Simulation summary

We ran r2SCAN on Sr2Mn2SbAsF2 (space group No. 99) and found that its energy separation between the highest and second-highest valence bands at the VBM k-point is 0.00 eV, its minimum energy separation to the next conduction band for states near the CBM is 0.00 eV and its minimum splitting between the top two valence bands near the VBM is 0.00 eV. When Zr2PTe2 (space group No. 166) is calculated with r2SCAN, the D_calc is 5.97 g/cm3, the E_hull (compound itself excluded from the hull) is -19 meV per atom, the cohesion energy is 5.14 eV per atom and the total DOS at the Fermi energy is 0.33 per eV per atom. We ran an independent-particle absorption spectrum (r2SCAN, shifted to HSE06's gap) on CsPb2Ta3O10 (space group Amm2) (gap: HSE06, wavelength: 589, thickness: 500) and found that its calculated optical absorption edge minus bandgap is 1.37 eV, its spread of the absorption onset energy E_onset between polarisations is 0.25 eV, its abs. coeff. (589 nm) is 0.00 per μm, its photovoltaic efficiency limit for an absorber thickness of 500 nm is 0.0 %, its n(589 nm) is 2.18 and its birefringence at 589 nm is 0.022. When AgHg2AsO4 (space group Pbam) is calculated with r2SCAN, the magnetic moment per atom is 0.00 μ_B/atom. When SrYAl2Si2 (space group No. 194) is calculated with r2SCAN, the V/N is 22.5 Å³/atom. We ran PBEsol on LiCaAuSn (space group No. 216) and found that its magnetic moment per atom is 0.00 μ_B/atom. We ran r2SCAN, of the electrons alone, at long wavelengths on Na2Sn2O3 (space group No. 5) and found that its refractive index (RI) is 2.216 and its refractive index anisotropy (Δn) is 0.312. When IBrCl (space group No. 12) is calculated with r2SCAN+rVV10, the V/N is 35.6 Å³/atom. When MgIn2Te4 (space group I-4) is calculated with r2SCAN+rVV10, the E_form is -0.61 eV per atom. We ran r2SCAN+D4 on Sb4Br3 (space group No. 147) and found that its CBM effective mass is 0.54 m₀. We ran r2SCAN on Li2Zn3Mo4N8 (space group No. 166) (temperature: 300) and found that its c-axis lattice thermal conductivity at 300 K from the Boltzmann transport equation with r2SCAN is 1.61 W/(m K). We ran DD-RSH-CAM with spin-orbit coupling on tetragonal PbTiO3 and found that its calculated band gap E_g is 3.96 eV. We ran HSE06 on Cs2AgPdCl5 (space group No. 123) and found that its V/N is 31.4 Å³/atom. We ran r2SCAN on Ba2ZrTe4 (space group Pbam) and found that its high-frequency relative permittivity is 8.32. When LuIrSi (space group Pnma) (wavelength: 633, thickness: 10) is calculated with PBE, from the optical spectrum, the Drude plasma energy ħω_p is 2.53 eV. We ran r2SCAN on AgCuSe (space group P4/nmm) and found that its E_form is -0.10 eV per atom.